Simulation summary

| Formula | Space group | System | Theory | Calculated band gap [eV] |
|---|---|---|---|---|
| Tl2MnSnTe4 | I-42m, No. 121 | +2% biaxial strain parallel to (001), zero out-of-plane strain | GW (G0W0@r2SCAN) | 1.24 |